Calculated properties

[HSE06] m-HfO2, niobium substitutional on hafnium complexed with a tin substitutional on hafnium (Nb_Hf–Sn_Hf), charge 0, spin 1/2, about C1 symmetry, nucleus: O with 1 Nb at 2.16 Å and 3 Hf at 2.16 to 2.26 Å, 2.16 Å from the atom with the most spin: isotropic ¹⁷O hyperfine coupling a = 0.70 MHz, axial ¹⁷O hyperfine coupling b (A∥ = a + 2b) = -4.34 MHz, quadrupole coupling eQVzz/h of ¹⁷O = -1.14 MHz, field-gradient asymmetry η = 0.18, net spin on the atom (in its Voronoi cell) = 0.037 electrons, net p spin on the atom (in its PAW sphere) = 0.011 electrons